Formula	Symmetry	Case	Functional	Remark	E<sub>f</sub> [eV atom⁻¹]
Cd2MoWO8	I-4	-	TPSS	doubtful: it includes the strain energy of another functional's geometry	-1.72
Rb<sub>2</sub>GeBr<sub>4</sub>	#139	-	MS0	-	-1.41
Hf<sub>2</sub>Co<sub>2</sub>Pt	#127	-	HSE06	-	-0.60
W<sub>2</sub>VSnS<sub>8</sub>	#44	-	HSE06+D3(BJ)	-	-0.76
AgPd<sub>2</sub>Zn	#123	started as P4/mmm	r2SCAN+SOC	-	-0.38
CaGeAs<sub>2</sub>O<sub>8</sub>	#12	-	PBEsol	-	-1.71
CB<sub>4</sub>Cl<sub>6</sub>O	#160	-	LDA	-	-0.79
YCuCoP<sub>2</sub>	#119	-	PBEsol	-	-0.91
SnSiAs<sub>2</sub>	#122	-	optB88-vdW	doubtful: it includes the strain energy of another functional's geometry	0.11
FeRh4AuGa2	P4/mmm	-	LDA	-	-0.30
MgLaYO<sub>4</sub>	#39	-	MACE-MPA-0 (machine-learned potential)	-	-3.30
MgAg<sub>2</sub>SiOSe<sub>3</sub>	#8	-	r2SCAN	-	-0.89